First-principles data

formula & symmetry & system & functional & remark & result \\
\hline
formation of [Zn(C2O4)2(H2O)]²⁻ from [Zn(C2O4)(H2O)4] and C2O4²⁻ with release of 3 H2O in aqueous solution & - & ligand, in any protonation state: oxalate & ωB97M-V/SMD//B3LYP-D4 with no outer waters & this method missed its lab check; the method's mean absolute error on like measurements is 8.1 log units & binding constant expressed as log10 K at 25 °C 11.7; standard Gibbs free energy of reaction at 25 °C -66.9 kJ mol⁻¹ \\
cation-deficient wurtzite Zn0.67Mg0.33O with 4.17% of cation sites vacant to compensate Y on 8.33% of cation sites & - & zero external stress, random alloy modelled by one Zn26Mg16Y4O48 SQS & r²SCAN+rVV10 & this method missed its lab check & high-frequency relative permittivity ε∞ perpendicular to c 3.61; high-frequency dielectric constant parallel to the c axis 3.69 \\
polar orthorhombic (Pca21) HfO2 with 75% Zr on the cation sites, the dopants filling adjacent cation planes in turn, normal to the a axis & - & polarization flipped uniformly in a stress-free Zr24Hf8O64 cell, Pbcm route with oxygen moving to the other side of the cation planes & r²SCAN+rVV10 & not checked against measurements & barrier height for polarization switching 138.4 meV per formula unit; energy difference between the reversed and initial states at fixed dopant positions 0.0 meV per formula unit; ½ΔP on switching, c-axis component 66.8 μC/cm² \\
gallium zinc oxide (amorphous, 2 Ga per 1 Zn) & - & Ga atom (with a share of the trapped electrons; neighbours O at 1.90, 1.98, 2.03 and 2.18 Å; nearest metal Ga at 2.53 Å; 1.55 Å from the defect) at an O vacancy holding one H (charge -1; as H on metal; the missing O was bonded to 3 Ga; nearest metals Ga at 1.4 Å, Ga at 1.6 Å, Ga at 2.2 Å, Ga at 3.4 Å and Zn at 3.4 Å) & r²SCAN & a learned potential made the glass; metals trap two of the electrons, and in HSE06 such forms are almost never as stable as charge +1 & defect-induced increase in the s-electron population of the atom's sphere 0.09 \\
fcc Cu(111) / 1 atomic plane of hcp Ti(0001) / fcc Cu(111) junction & - & films in order from the bottom, supercell of 4/3/4 surface cells, strained ≤ 0.4% to match, close-packed rows of each film at 30° then 30° to those of the film below, lower and upper leads as twin variants & r²SCAN & an idealized interface; a layer is distorted or partly rebuilt & Bader charge per area on the lower Cu (positive = electron loss) -6.1 e/nm²; net Bader charge per unit area of the Ti 15.5 e/nm²; Bader charge per area on the upper Cu (positive = electron loss) -9.4 e/nm² \\
amorphous InGaZnO4 (cooled at 3 K/ps) & - & O atom (bonded to 1 In, 1 Ga and 2 Zn; 2.72 Å from the defect) at interstitial H (charge -1; as H on metal; nearest metals In at 1.9 Å, In at 2.0 Å, Ga at 2.7 Å, Ga at 2.8 Å and Zn at 3.0 Å) & HSE06 on r²SCAN geometries & such values missed their lab check; a learned potential made the glass; usually not the lowest form at this charge & ¹⁷O quadrupole coupling C_Q (eQV_zz/h) -3.60 MHz \\
the gas-phase reaction Ga(GeH3)Cl2 → GaCl2 + GeH3 & - & - & ωB97M-V//PBE0-D3(BJ) & not checked against measurements & BDE_298 270.1 kJ mol⁻¹; ΔrG (298 K, 1 bar) 226 kJ mol⁻¹; ΔrG (500 K, 1 bar) 194 kJ mol⁻¹; ΔrG (700 K, 1 bar) 163 kJ mol⁻¹ \\
amorphous SiO2 with 4.1 OH/nm² & - & reaction O-H* + HfCp(OMe)3 → O-Hf(C5H5)(OMe)2* + MeOH (HfCp(OMe)3 = (cyclopentadienyl)trimethoxohafnium) at a full inhibitor layer of acetic acid (bound by AcOH + OH* → C2H3O2* + H2O; 3.4 per nm²), supercell area of 1.45 nm² & optB88-vdW//r²SCAN+rVV10 & not checked against measurements; one patch of a glass that a learned potential made; the slab has a lower form & transition-state energy relative to the separated reactants -0.50 eV; barrier height measured from the adsorbed state 0.52 eV; ΔETS = ETS(with inhibitor) − ETS(without inhibitor), best site on each surface 0.77 eV; reaction energy to the adsorbed products, relative to the separated reactants -0.67 eV; energy of the separated products relative to the separated reactants -0.37 eV \\
CH3CH(CH3)NCCH2 adsorbed on Ni/Si-terminated NiSi(111) & - & - & detailed balance with unit sticking on RPBE//rev-vdW-DF2 & the same calculation in rev-vdW-DF2 missed its lab check on binding energies & log10 of the desorption rate constant in s⁻¹ at 200 °C 6.7; log10 of the desorption rate constant in s⁻¹ at 300 °C 8.9; log10 of the desorption rate constant in s⁻¹ at 400 °C 10.5 \\
AlN & P6_3mc, #186 & ordered alloy with calcium at a site fraction x = 1/8 on the aluminum sublattice, wurtzite structure, neutral Al7CaN8 cell of symmetry Cm, in tension along [0001], other stresses relaxed & r²SCAN & the cell distorts with no load, and only one orientation of that was followed & magnetic moment per 16-atom cell at 0% tensile strain 1 μ_B; magnetic moment per 16-atom cell at 1% tensile strain 1 μ_B; magnetic moment per 16-atom cell at 2.5% tensile strain 1 μ_B; magnetic moment per 16-atom cell at 5% tensile strain 1 μ_B; magnetic moment per 16-atom cell at 7.5% tensile strain 1 μ_B; magnetic moment per 16-atom cell at 10% tensile strain 1 μ_B \\
clean (100)-oriented TiN surface & - & P atom (bonded to 3 H, and to Ti of the surface) of intact adsorbed PH3, coverage 0.86 × 10¹⁴ cm⁻² & r²SCAN on r²SCAN+rVV10 geometries & - & atoms-in-molecules (AIM) charge on P in the ground state 1.41 e; final-state Bader charge of P, including the core-hole charge 0.21 e; ΔN_Bader of the adsorbate (core-hole state minus ground state, overestimates charge transfer) 0.84 \\
the reaction AlH(CH3)2F* + TiF3* → Al(CH3)2F* + TiHF3* on Al-terminated Al3Ti(110) & - & - & rev-vdW-DF2 & this method missed its lab check & activation barrier with respect to the separately adsorbed reactants 0.24 eV \\
gaseous IrCl4⁻ & - & triplet, anion of: iridium tetrachloride & B2GP-PLYP-D3(BJ)//ωB97X-D3(BJ) & the singlet is spin-contaminated, so the true gap is probably about twice this & electronic energy of the singlet state with respect to the triplet state 0.30 eV \\
reaction Ti(CH3NCH2)(N(CH3)2)* → Ti(N(CH3)2)* + CH3NCH2* on Al-terminated γ-TiAl(110) & - & - & harmonic transition-state theory on optB88-vdW//rev-vdW-DF2 & the same calculation in rev-vdW-DF2 missed its lab check on barriers & log10 of the forward rate coefficient in s⁻¹ at 200 °C -4.9; log10 of the forward rate coefficient in s⁻¹ at 300 °C -1.8; log10 of the forward rate coefficient in s⁻¹ at 400 °C 0.4; lg(k_rev/s⁻¹) at 300 °C, site-normalised, unit coverages 8.5 \\
product complex (PC) for the abstraction MoBr4(g) + SiH3(g) → MoBr3(g) + SiH3Br(g) & - & 2S + 1 = 4 & PBE0-D3(BJ)//ωB97X-D3(BJ) & not checked against measurements & ΔH(298 K) relative to separated reactants -122.7 kJ mol⁻¹ \\
SiH2OC(CH3)(CHC(CH3)(O))* on Co(0001) & - & - & r²SCAN+rVV10//rev-vdW-DF2 & the same calculation in rev-vdW-DF2 missed its lab check & formation energy relative to CH4(g), H2O(g), SiH4(g) and H2(g) 2.93 eV \\
single gas-phase pair of neutral F and Zn atoms & - & lowest-energy state found, separate α and β spatial orbitals & scalar-relativistic r²SCAN & - & N↑ − N↓ at 1 Å separation 1; N↑ − N↓ at 1.1 Å separation 1; N↑ − N↓ at 1.2 Å separation 1; N↑ − N↓ at 1.3 Å separation 1; N↑ − N↓ at 1.4 Å separation 1; N↑ − N↓ at 1.5 Å separation 1 \\
single gas-phase pair of neutral Na and Au atoms & - & lowest-energy state found, with respect to the isolated atoms & scalar-relativistic Hartree-Fock & not checked against measurements & E_int at R = 2 Å 0.907 eV; E_int at R = 2.2 Å -0.256 eV \\
single Mo adatom on Cu(111) with In in a quarter of its top layer & - & - & GGA-PBEsol & the same calculation in r2SCAN+rVV10 missed its lab check on metal adatoms; functionals disagree on its spin; the added element's arrangement is assumed & ΔE_ads from the free atom (negative = exothermic) -3.428 eV \\
the reaction CCHCHCHCCC* + O* → CCCHCHCCC* + OH* on Mo(110) & - & - & harmonic transition-state theory on r²SCAN+rVV10//rev-vdW-DF2 & the same calculation in rev-vdW-DF2 missed its lab check on barriers; the barrier may be far too high, as the path may not begin at the reactant's lowest pose & common logarithm of the rate constant of the forward reaction in s⁻¹ per site, at 200 °C and unit coverages -6.2; common logarithm of the rate constant of the forward reaction in s⁻¹ per site, at 300 °C and unit coverages -2.8; common logarithm of the rate constant of the forward reaction in s⁻¹ per site, at 400 °C and unit coverages -0.4; lg(k_rev/s⁻¹) at 300 °C, site-normalised, unit coverages 1.9 \\
one N atom replacing one O atom in amorphous In-Ga-Zn oxide (In:Ga:Zn atomic ratio 3:1:1) & - & - & HISS & a learned potential made the glass; not checked against measurements, and a related check on crystals missed; the sites that gave a value needn't be typical & RMS deviation of the O vacancy filling reaction energy from its site average (source ½N2, q = +2 unfilled and -1 filled, electron chemical potential at the CBM) 1.13 eV \\
reaction Ru(tmm)(CO)3* → Ru(CH2C(CH)CH2)(CO)3* + H* on Ru(10-11) & - & tmm: trimethylenemethane & r²SCAN+rVV10//rev-vdW-DF2 & this method puts whole depositions too far uphill & ΔE of reaction with adsorbates at infinite separation -0.79 eV \\
the reaction CHC* → C2* + H* on Pt(111) & - & - & optB88-vdW//rev-vdW-DF2 & not checked against measurements & ΔE of reaction with adsorbates at infinite separation 0.92 eV \\
In–Sb bond cleavage in InCl2(H2O)-SbH2 (a cluster model of InSb) by HBr in aqueous solution & - & microsolvated by 3 additional H2O, c(preassociated etchant) = 1 mol/L, entering ligand first adds to the metal center & ωB97M-V/SMD//B3LYP-D4 & this method missed its lab check; the metal has fewer neighbors than in many solids, so may react far more easily than its film; the metal may hold too few waters; ωB97M-V's barriers on metals are below measured ones & activation free energy at 25 °C (largest rise from the reactants or any earlier minimum) 81.3 kJ mol⁻¹; log10 of the per-bond transition state theory rate in s⁻¹ at 25 °C with 1 M preformed etchant complex -1.5 \\